Simulation summary

Q: What does RPBE//rev-vdW-DF2 give for the reaction Cu(P(CH3)3)(Cp)* → Cu(P(CH3)3)* + (Cp)* on Al/Cu-terminated θ-CuAl2(101) (remark: this method puts whole depositions too far uphill; a bond is so stretched that an adsorbate may be little more than its pieces)?
A: The reaction energy at infinite separation of the adsorbed species is -0.85 eV.

Task: estimate the ωB97M-V//r2SCAN+rVV10 result for the reaction O-Sb(NMe2)2* + O → O-Sb(NMe2)(NMeCH2)* + OH (hydrogen abstraction by a radical; following O-H* + Sb(NMe2)3 → O-Sb(NMe2)2* + HNMe2; the grafted Sb is bonded to one O of the surface) on α-cristobalite SiO2(101) with 4.9 single silanols per nm² (1.63 nm² cell) (remark: not checked against measurements).
Answer: energy of the separated products relative to the separated reactants -0.45 eV